First-principles data

compound, case, method, remark, imaginary vibrational frequency of C in the fixed host (lowest of three modes) [cm⁻¹], vibrational frequency of C in the fixed host (middle of three modes) [cm⁻¹], vibrational frequency of C in the fixed host (highest of three modes) [cm⁻¹]
an extra C atom in amorphous W4N, "in one cell, at the highest saddle of the easiest endless path, with nearby atoms W 1.93, W 1.98, W 2.18, W 2.23, W 2.36 Å away", r2SCAN meta-GGA, a learned potential made the glass, 205, 519, 952